F1 H2 Rb1 Sr1 (space group No. 123) was studied in r2SCAN, where its electron density of states mass equals 0.51 m_e, its effective density of conduction states at 300 K equals 9.3e+18 per cm³, its distance to the next conduction band equals 2.13 eV, its hole mass equals 1.4 m_e, its hole density of states mass equals 2.6 m_e and its effective density of valence states at 300 K equals 1e+20 per cm³.
Within r2SCAN, Mg1 Na6 O16 S4 (space group No. 14) is found to have an electron density of states mass of 0.53 m_e, an effective density of conduction states at 300 K of 9.7e+18 per cm³, a distance to the next conduction band of 1.63 eV, a hole mass of 16 m_e, a hole density of states mass of 14 m_e and an effective density of valence states at 300 K of 1.3e+21 per cm³.
Ba3 K1 Np1 S6 (space group No. 167) was studied in r2SCAN+rVV10, where its electron density of states mass equals 7.2 m_e, its effective density of conduction states at 300 K equals 4.8e+20 per cm³, its distance to the next conduction band of its spin equals 0.00 eV, its hole mass equals 3.8 m_e, its hole density of states mass equals 3.1 m_e and its effective density of valence states at 300 K equals 1.4e+20 per cm³.
Within r2SCAN+rVV10, C₆H₅BrN₂ (space group No. 14) is found to have an electron density of states mass of 4.3 m_e, an effective density of conduction states at 300 K of 2.3e+20 per cm³, a distance to the next conduction band of 0.00 eV, a hole mass of 4.5 m_e, a hole density of states mass of 8.1 m_e and an effective density of valence states at 300 K of 5.7e+20 per cm³.
CaMn(PO4)2 (space group C2/m) was studied in r2SCAN+U, where its electron density of states mass equals 13 m_e, its effective density of conduction states at 300 K equals 1.2e+21 per cm³, its distance to the next conduction band of its spin equals 0.32 eV, its hole mass equals 2.5 m_e, its hole density of states mass equals 3.7 m_e and its effective density of valence states at 300 K equals 1.8e+20 per cm³.
K2 Mn1 S2 (space group No. 72) was studied in r2SCAN+rVV10, where its electron density of states mass equals 0.53 m_e, its effective density of conduction states at 300 K equals 9.6e+18 per cm³, its distance to the next conduction band of its spin equals 0.24 eV, its hole mass equals 6.1 m_e, its hole density of states mass equals 8.0 m_e and its effective density of valence states at 300 K equals 5.6e+20 per cm³.
Ac1 Br6 K1 Na2 (space group No. 146) was studied in r2SCAN+rVV10, where its electron density of states mass equals 0.38 m_e, its effective density of conduction states at 300 K equals 5.8e+18 per cm³, its distance to the next conduction band equals 0.55 eV, its hole mass equals 15 m_e, its hole density of states mass equals 17 m_e and its effective density of valence states at 300 K equals 1.8e+21 per cm³.
Within r2SCAN+U, Cr1 F6 K1 Zn1 (space group No. 163) is found to have an electron density of states mass of 19 m_e, an effective density of conduction states at 300 K of 2e+21 per cm³, a distance to the next conduction band of its spin of 0.00 eV, a distance to the conduction bottom of the other spin of 0.68 eV, a hole density of states mass of 24 m_e and an effective density of valence states at 300 K of 3e+21 per cm³.
Within r2SCAN+rVV10, Bi2 Ce1 K3 S6 (space group No. 12) is found to have an electron density of states mass of 1.9 m_e, an effective density of conduction states at 300 K of 6.7e+19 per cm³, a distance to the next conduction band of its spin of 0.12 eV, a distance to the conduction bottom of the other spin of 0.00 eV, a hole density of states mass of 22 m_e and an effective density of valence states at 300 K of 2.6e+21 per cm³.
Cl7 In1 K2 Mg2 (space group No. 139) was studied in r2SCAN+rVV10, where its electron density of states mass equals 1.3 m_e, its effective density of conduction states at 300 K equals 3.5e+19 per cm³, its distance to the next conduction band equals 0.40 eV, its hole mass equals 1.4 m_e, its hole density of states mass equals 3.4 m_e and its effective density of valence states at 300 K equals 1.6e+20 per cm³.
K4ZnAs2 (space group R-3m) was studied in r2SCAN+rVV10, where its electron density of states mass equals 0.27 m_e, its effective density of conduction states at 300 K equals 3.4e+18 per cm³, its distance to the next conduction band equals 1.91 eV, its hole mass equals 3.9 m_e, its hole density of states mass equals 10 m_e and its effective density of valence states at 300 K equals 8.5e+20 per cm³.
Within r2SCAN, Li6 O7 Ti2 (space group No. 2) is found to have an electron density of states mass of 5.9 m_e, an effective density of conduction states at 300 K of 3.6e+20 per cm³, a distance to the next conduction band of 0.24 eV, a hole mass of 2.3 m_e, a hole density of states mass of 5.1 m_e and an effective density of valence states at 300 K of 2.9e+20 per cm³.
Within r2SCAN, Ba5 I2 O12 (space group No. 62) is found to have an electron density of states mass of 0.76 m_e, an effective density of conduction states at 300 K of 1.7e+19 per cm³, a distance to the next conduction band of 0.02 eV, a hole mass of 5.0 m_e, a hole density of states mass of 8.9 m_e and an effective density of valence states at 300 K of 6.7e+20 per cm³.
Within r2SCAN+rVV10, Pa1 Rb2 Sr1 Te4 (space group No. 10) is found to have an electron density of states mass of 12 m_e, an effective density of conduction states at 300 K of 1.1e+21 per cm³, a distance to the next conduction band of its spin of 0.06 eV, a hole density of states mass of 17 m_e, an effective density of valence states at 300 K of 1.7e+21 per cm³ and a distance to the next valence band of its spin of 0.04 eV.
Within r2SCAN, Cr2 Pd1 S6 Tl2 (space group No. 12) is found to have an electron density of states mass of 4.3 m_e, an effective density of conduction states at 300 K of 2.2e+20 per cm³, a distance to the next conduction band of its spin of 0.01 eV, a hole mass of 0.80 m_e, a hole density of states mass of 1.3 m_e and an effective density of valence states at 300 K of 3.6e+19 per cm³.
Within r2SCAN, RbBaRhH6 (space group F-43m) is found to have an electron density of states mass of 1.9 m_e, an effective density of conduction states at 300 K of 6.4e+19 per cm³, a distance to the next conduction band of 1.80 eV, a hole mass of 24 m_e, a hole density of states mass of 35 m_e and an effective density of valence states at 300 K of 5.3e+21 per cm³.
Within r2SCAN+rVV10, Cl6 K1 Nb1 Rb1 (space group No. 163) is found to have an electron density of states mass of 6.0 m_e, an effective density of conduction states at 300 K of 3.7e+20 per cm³, a distance to the next conduction band of its spin of 0.00 eV, a distance to the conduction bottom of the other spin of 0.44 eV, a hole mass of 9.4 m_e and a hole density of states mass of 5.6 m_e.
Within r2SCAN+rVV10, Ba3 S1 Se2 (space group No. 164) is found to have an electron density of states mass of 1.0 m_e, an effective density of conduction states at 300 K of 2.7e+19 per cm³, a distance to the next conduction band of 1.40 eV, a hole mass of 0.94 m_e, a hole density of states mass of 2.0 m_e and an effective density of valence states at 300 K of 6.9e+19 per cm³.
Within r2SCAN+rVV10, Br5 I1 K6 (space group No. 12) is found to have an electron density of states mass of 0.38 m_e, an effective density of conduction states at 300 K of 5.8e+18 per cm³, a distance to the next conduction band of 1.71 eV, a hole mass of 6.2 m_e, a hole density of states mass of 5.8 m_e and an effective density of valence states at 300 K of 3.5e+20 per cm³.
F6 Rb2 Zn1 (space group No. 225) was studied in r2SCAN, where its electron density of states mass equals 5.2 m_e, its effective density of conduction states at 300 K equals 3e+20 per cm³, its distance to the next conduction band of its spin equals 0.08 eV, its hole mass equals 14 m_e, its hole density of states mass equals 12 m_e and its effective density of valence states at 300 K equals 1e+21 per cm³.
LaYZn2As2O2 (space group P4mm) was studied in r2SCAN, where its electron density of states mass equals 0.35 m_e, its effective density of conduction states at 300 K equals 5.3e+18 per cm³, its distance to the next conduction band equals 0.35 eV, its hole mass equals 0.41 m_e, its hole density of states mass equals 1.8 m_e and its effective density of valence states at 300 K equals 6.3e+19 per cm³.
Within r2SCAN+U, Al1 Cr1 Ni1 O4 (space group No. 91) is found to have an electron density of states mass of 3.4 m_e, an effective density of conduction states at 300 K of 1.6e+20 per cm³, a distance to the next conduction band of its spin of 0.00 eV, a hole mass of 17 m_e, a hole density of states mass of 20 m_e and an effective density of valence states at 300 K of 2.2e+21 per cm³.
Within r2SCAN+rVV10, C₁₂H₈Hg₂I₄N₆ (space group No. 2) is found to have an electron density of states mass of 18 m_e, an effective density of conduction states at 300 K of 1.9e+21 per cm³, a distance to the next conduction band of 0.49 eV, a hole mass of 1.9 m_e, a hole density of states mass of 2.6 m_e and an effective density of valence states at 300 K of 1.1e+20 per cm³.
Within r2SCAN, trigonal silver fulminate (AgCNO) (space group R-3) is found to have an electron density of states mass of 5.7 m_e, an effective density of conduction states at 300 K of 3.5e+20 per cm³, a distance to the next conduction band of 0.00 eV, a hole mass of 5.2 m_e, a hole density of states mass of 12 m_e and an effective density of valence states at 300 K of 1e+21 per cm³.
K2CaZr(C2O4)4·8H2O (space group I-4) was studied in r2SCAN+rVV10, where its electron density of states mass equals 8.4 m_e, its effective density of conduction states at 300 K equals 6.1e+20 per cm³, its distance to the next conduction band equals 0.41 eV, its hole mass equals 6.8 m_e, its hole density of states mass equals 16 m_e and its effective density of valence states at 300 K equals 1.7e+21 per cm³.
Cl4 Fe1 Li1 Na1 (space group No. 74) was studied in r2SCAN+U, where its electron density of states mass equals 25 m_e, its effective density of conduction states at 300 K equals 3.1e+21 per cm³, its distance to the next conduction band of its spin equals 0.00 eV, its hole mass equals 32 m_e, its hole density of states mass equals 14 m_e and its effective density of valence states at 300 K equals 1.4e+21 per cm³.
Ag2 Sn1 Te4 Tl2 (space group No. 42) was studied in r2SCAN+rVV10, where its electron density of states mass equals 0.36 m_e, its effective density of conduction states at 300 K equals 5.4e+18 per cm³, its distance to the next conduction band equals 1.16 eV, its hole mass equals 0.42 m_e, its hole density of states mass equals 0.81 m_e and its effective density of valence states at 300 K equals 1.8e+19 per cm³.
Ag2 Li1 S4 V1 (space group No. 121) was studied in r2SCAN, where its electron density of states mass equals 0.63 m_e, its effective density of conduction states at 300 K equals 1.3e+19 per cm³, its distance to the next conduction band equals 0.65 eV, its hole mass equals 1.8 m_e, its hole density of states mass equals 3.9 m_e and its effective density of valence states at 300 K equals 1.9e+20 per cm³.
I4 In1 K2 Na1 (space group No. 10) was studied in r2SCAN+rVV10, where its electron density of states mass equals 0.75 m_e, its effective density of conduction states at 300 K equals 1.6e+19 per cm³, its distance to the next conduction band equals 0.54 eV, its hole mass equals 1.7 m_e, its hole density of states mass equals 2.4 m_e and its effective density of valence states at 300 K equals 9.4e+19 per cm³.
Within r2SCAN+rVV10, C₁₅H₁₂N₄S (space group No. 2) is found to have an electron density of states mass of 7.9 m_e, an effective density of conduction states at 300 K of 5.6e+20 per cm³, a distance to the next conduction band of 0.02 eV, a hole mass of 14 m_e, a hole density of states mass of 10 m_e and an effective density of valence states at 300 K of 8.1e+20 per cm³.
Within r2SCAN, Ca3Sc2Ge3O12 (space group Ia-3d) is found to have an electron density of states mass of 0.47 m_e, an effective density of conduction states at 300 K of 8.2e+18 per cm³, a distance to the next conduction band of 1.07 eV, a hole mass of 3.7 m_e, a hole density of states mass of 5.2 m_e and an effective density of valence states at 300 K of 3e+20 per cm³.
Within r2SCAN+rVV10, C₁₂H₁₀AgN₅O₃ (space group No. 2) is found to have an electron density of states mass of 9.9 m_e, an effective density of conduction states at 300 K of 7.8e+20 per cm³, a distance to the next conduction band of 0.05 eV, a hole mass of 14 m_e, a hole density of states mass of 13 m_e and an effective density of valence states at 300 K of 1.1e+21 per cm³.